Simulation summary

Compound & Symmetry & Case & Functional & Remark & Result \\
\hline
GaAl$_7$N$_7$As & No. 6 & neutral Al$_{i}$, cell size N$_{atoms}$ = 32 & HSE06 & - & calculated highest occupied to lowest unoccupied eigenvalue gap 0.000 eV \\
ScCu$_2$Zn$_{10}$ & No. 2 & neutral V$_{Zn}$ (12-fold site), relative to the pure elements, supercell of 26 atoms & HSE06 & doubtful: it includes the strain energy of another functional's geometry & E$_f$ 1.0 eV \\